TaNbGe in Fmmm, #69; r²SCAN; number of electrons in occupied 5d states per Ta atom 4.0; E_F-referenced center of mass of the occupied Ta 5d partial DOS -2.45 eV; number of electrons in occupied 4d states per Nb atom 4.3; E_F-referenced center of mass of the occupied Nb 4d partial DOS -2.41 eV; number of electrons in occupied 4s states per Ge atom 1.2; E_F-referenced center of mass of the occupied Ge 4s partial DOS -10.12 eV
C10H10N2NaO4ReS2 in P-1, #2; r²SCAN+rVV10; number of electrons in occupied 5d states per Re atom 5.0; occupied Re 5d band center relative to the valence band maximum -3.49 eV; number of electrons in occupied 2p states per C atom 2.6; occupied C 2p band center relative to the valence band maximum -5.37 eV; number of electrons in occupied 2p states per O atom 4.8; occupied O 2p band center relative to the valence band maximum -4.30 eV
Mg2TaNi3Sb3 in Cc, #9; r²SCAN; number of electrons in occupied 5d states per Ta atom 4.1; occupied Ta 5d band center relative to the valence band maximum -2.93 eV; number of electrons in occupied 3d states per Ni atom 9.0; occupied Ni 3d band center relative to the valence band maximum -2.50 eV; number of electrons in occupied 5s states per Sb atom 1.6; occupied Sb 5s band center relative to the valence band maximum -10.38 eV
C16H7CuN9 in P-1, #2; r²SCAN+rVV10; number of electrons in occupied 1s states per H atom 0.6; occupied H 1s band center relative to the valence band maximum -6.95 eV